Computed values

## CaSiN₂ (calcium silicon nitride) in Pna2₁, #33
r2SCAN results
energy of formation: -1.43 eV/atom

## B₂S₂O₉ in C2, #5
r2SCAN+rVV10 results
volume: 10.4 Å³/atom

## Y₂O₃ with a vacant four-coordinated site next to zirconium and aluminum under Δμ(O) = −2 eV conditions
HSE06 results
depth of the first electron: 2.47 eV
relaxation energy of the first electron: 0.991 eV
correlation energy U: 0.856 eV

## As in Al10Ga26N36
VASP (PBE) results
level above the valence edge: 0.2725 eV
barrier to hole capture: 0.00169 eV
log10 of the hole capture coefficient: -6.39 cm³/s
luminescence energy: 3.38 eV

## Bi₂Hg₅Si₄F₃₆ in P-3, #147
HSE06+D3 results
energy of formation: -2.37 eV/atom

## Mg₃Ni₇B₂ (10-11) in R-3m, #166, no spin
r2SCAN results
surface energy: 2.01 J/m2

## SiO2: α-quartz with 2 H added, in charge state +2, structure e237aa
Our DFT code (PBEsol) results
energy from the start: -0.45 eV

## Ca₃PBr₃ in Pm-3m, #221
r2SCAN results
net moment: 0.00 μB/atom